Crystal  Space group  System  Method  Remark  ¹⁷O isotropic hyperfine coupling constant [MHz]  ¹⁷O anisotropic HFCC A_aniso (A∥ = A_iso + 2A_aniso) [MHz]
monoclinic HfO2  P2_1/c, No. 14  Al-W pair (Al_Hf–W_Hf), charge -2, spin 3/2, about C1 symmetry, nucleus: O with 2 Hf at 2.04 to 2.13 Å and 1 W at 2.16 Å, 2.16 Å from the atom with the most spin  r2SCAN on HSE06 geometries  in a test radical the isotropic part was over 25% off the all-electron value  -0.50  0.97